Crystal & Symmetry & Functional & Formation energy per atom [eV/atom] \\
\hline
HgMgSSe$_2$Zn & Cc, no. 9 & DFT-PBEsol & -0.72 \\
PdPt$_4$ & R-3m, no. 166 & DFT-PBEsol & -0.02 \\